r2SCAN+rVV10 predicts that a gain peak (mostly the antisymmetric deformation of CH3 bonded to Si) in the infrared difference spectrum (after less before, reacting groups only, field normal to the surface, 20 cm-1 line width) of the step O-H* + SiMe3(OMe) → O-SiMe2(OMe)* + CH4 on amorphous SiO$_2$ with a surface OH density of 4.1 nm⁻² (cell area 1.5 nm²) (remark: such values missed their lab check in r2SCAN+rVV10; one small patch, and a learned potential made the glass; the product may have lower forms) has a harmonic wavenumber of 1445 cm-1.